Simulation summary

compound  symmetry  functional  ΔE_f [eV per atom]
KLiSb2S4  Cmcm  DFT (r2SCAN)  -0.76
CsMgCrF6  P312  r²SCAN+U  -3.35
intermetallic La4Ir3Ga  Pmm2  DFT (r2SCAN)  -0.75
Rb6AsP  P-6m2  r²SCAN+rVV10  -0.36
ZnN6O14  Fdd2  r²SCAN+rVV10  -0.36
barium cerium cadmium sulfide (Ba2CeCdS5)  Cmc2_1  r²SCAN+rVV10  -1.98
cesium strontium tin bromide (Cs2SrSnBr6)  P4/mmm  r²SCAN+rVV10  -1.80
silver palladium fluoride (AgPdF4)  I4/mcm  DFT (r2SCAN)  -1.38